Calculated properties

Crystal	Symmetry	Functional	Result
Sn₂MnTe₄	R3̄m	vdW-DF-cx	near-Fermi-level density of states (DOS, window half-width ≈ 0.2 eV) 0.433 states/eV per atom; degree of spin polarisation around E_F 41.63 %; maximum local spin moment 4.048 μ_B
CaV₂Se₄	C2/m	DFT (PBEsol)	maximum local spin moment 1.816 μ_B
CsKCa₂P₂	P4mm	WC	hole conductivity effective mass (directional harmonic mean) 0.758 m0
La4ZrN5	I4/m	r2SCAN-L	formation energy from the elements -1.58 eV atom⁻¹